Calculations on CHfN2Ta2 [I4mm, tetragonal] with MACE-MPA-0 (machine-learned potential) yield a polycrystalline shear modulus in the Voigt-Reuss-Hill approximation of 140.8 GPa, an E_Hill of 368.8 GPa, an elastic constant C11 of 551.1 GPa, an elastic constant C12 of 309.3 GPa, an elastic constant C13 of 187.1 GPa and an elastic constant C33 of 477.6 GPa.
With MACE-MPA-0 (machine-learned potential), we obtain for AlInPd2 [P4/mmm, tetragonal] a polycrystalline shear modulus in the Voigt-Reuss-Hill approximation of 34.33 GPa, an E_Hill of 94.02 GPa, an elastic constant C11 of 154.6 GPa, an elastic constant C12 of 106.8 GPa, an elastic constant C13 of 102.3 GPa and an elastic constant C33 of 149.4 GPa.
Calculations on RhTi2V [P4/mmm, tetragonal] with PET-OMat-S (machine-learned potential) yield a polycrystalline shear modulus in the Voigt-Reuss-Hill approximation of 57.98 GPa, an E_Hill of 155.0 GPa, an elastic constant C11 of 211.1 GPa, an elastic constant C12 of 150.4 GPa, an elastic constant C13 of 114.3 GPa and an elastic constant C33 of 243.3 GPa.
With r²SCAN, we obtain for CaIn2OS3 [Cm, monoclinic] a polycrystalline shear modulus in the Voigt-Reuss-Hill approximation of 32.67 GPa, an E_Hill of 83.18 GPa, a Poisson's ratio from the Hill-averaged bulk and shear moduli of 0.273, a polycrystalline P-wave velocity of 4.950 km s⁻¹ and a polycrystalline shear wave velocity of 2.767 km s⁻¹.
Calculations on Ag8HfSc [P4/m, tetragonal] with MACE-MPA-0 (machine-learned potential) yield a polycrystalline shear modulus in the Voigt-Reuss-Hill approximation of 31.10 GPa, an E_Hill of 84.21 GPa, an elastic constant C11 of 130.2 GPa, an elastic constant C12 of 79.69 GPa, an elastic constant C13 of 84.16 GPa and an elastic constant C33 of 110.8 GPa.
With PBEsol, we obtain for InGa2Al2Sb5 [R3m] a polycrystalline shear modulus in the Voigt-Reuss-Hill approximation of 26.97 GPa, an E_Hill of 68.55 GPa, an elastic constant C11 of 89.35 GPa, an elastic constant C12 of 32.14 GPa, an elastic constant C13 of 27.22 GPa and an elastic constant C33 of 97.40 GPa.
Calculations on Cd2S4SeZn3 [I-4m2, tetragonal] with PET-MAD-S 1.6 (machine-learned potential) yield a polycrystalline shear modulus in the Voigt-Reuss-Hill approximation of 23.00 GPa, an E_Hill of 61.77 GPa, an elastic constant C11 of 104.7 GPa, an elastic constant C12 of 33.69 GPa, an elastic constant C13 of 56.02 GPa and an elastic constant C33 of 89.93 GPa.
Calculations on Li2ZnGeTe4 [I-42m] with PBEsol yield a polycrystalline shear modulus in the Voigt-Reuss-Hill approximation of 10.79 GPa, an E_Hill of 29.01 GPa, an elastic constant C11 of 44.58 GPa, an elastic constant C12 of 31.45 GPa and an elastic constant C13 of 22.56 GPa.
Calculations on HfO4Zr [I41/a, tetragonal] with PBEsol yield a polycrystalline shear modulus in the Voigt-Reuss-Hill approximation of 77.30 GPa, an E_Hill of 205.1 GPa, an elastic constant C11 of 485.5 GPa, an elastic constant C12 of 129.8 GPa, an elastic constant C13 of 67.87 GPa and an elastic constant C33 of 322.9 GPa.
Calculations on Lu4N2SSeTe [Cm, monoclinic] with PET-MAD-S 1.6 (machine-learned potential) yield a polycrystalline shear modulus in the Voigt-Reuss-Hill approximation of 41.90 GPa, an E_Hill of 104.6 GPa, a max. Γ phonon freq. (computed cell) of 666.4 cm⁻¹, a Poisson's ratio from the Hill-averaged bulk and shear moduli of 0.248, a polycrystalline P-wave velocity of 3.896 km s⁻¹ and a polycrystalline shear wave velocity of 2.254 km s⁻¹.
Calculations on AlCdNO [Pmc21, orthorhombic] with MACE-MPA-0 (machine-learned potential) yield a polycrystalline shear modulus in the Voigt-Reuss-Hill approximation of 47.51 GPa, an E_Hill of 126.5 GPa, a Poisson's ratio from the Hill-averaged bulk and shear moduli of 0.331, a polycrystalline P-wave velocity of 5.916 km s⁻¹, a polycrystalline shear wave velocity of 2.972 km s⁻¹ and a θD from elastic constants of 421.2 K.
Calculations on BaGaZn [C2/m, monoclinic] with PET-OMat-S (machine-learned potential) yield a polycrystalline shear modulus in the Voigt-Reuss-Hill approximation of 12.00 GPa, an E_Hill of 31.45 GPa, a Poisson's ratio from the Hill-averaged bulk and shear moduli of 0.310, a polycrystalline P-wave velocity of 2.788 km s⁻¹, a polycrystalline shear wave velocity of 1.463 km s⁻¹ and a θD from elastic constants of 162.6 K.
With PBEsol, we obtain for BaCa4O5 [C2/m, monoclinic] a polycrystalline shear modulus in the Voigt-Reuss-Hill approximation of 60.29 GPa, an E_Hill of 150.1 GPa, a max. Γ phonon freq. (computed cell) of 470.2 cm⁻¹, a Poisson's ratio from the Hill-averaged bulk and shear moduli of 0.245, a polycrystalline P-wave velocity of 6.532 km s⁻¹ and a polycrystalline shear wave velocity of 3.796 km s⁻¹.
With GFN1-xTB (tight binding), we obtain for TlGaAl3As5 [Imm2] a polycrystalline shear modulus in the Voigt-Reuss-Hill approximation of 21.65 GPa, an E_Hill of 57.20 GPa, a Poisson's ratio from the Hill-averaged bulk and shear moduli of 0.321, a polycrystalline P-wave velocity of 4.069 km s⁻¹, a polycrystalline shear wave velocity of 2.091 km s⁻¹ and a θD from elastic constants of 240.2 K.
Calculations on CoFeRe [P3m1, trigonal] with PET-OMat-S (machine-learned potential) yield a polycrystalline shear modulus in the Voigt-Reuss-Hill approximation of 66.21 GPa, an E_Hill of 176.9 GPa, an elastic constant C11 of 309.4 GPa, an elastic constant C12 of 166.9 GPa, an elastic constant C13 of 96.38 GPa and an elastic constant C33 of 293.5 GPa.
With PET-OMat-S (machine-learned potential), we obtain for AgAu2Cu2 [C2/c, monoclinic] a polycrystalline shear modulus in the Voigt-Reuss-Hill approximation of 14.83 GPa, an E_Hill of 42.80 GPa, a max. Γ phonon freq. (computed cell) of 195.6 cm⁻¹, a mixing enthalpy with respect to Immm Au4Ag and Immm Cu4Ag of -26.08 meV atom⁻¹, a Poisson's ratio from the Hill-averaged bulk and shear moduli of 0.443 and a polycrystalline P-wave velocity of 3.293 km s⁻¹.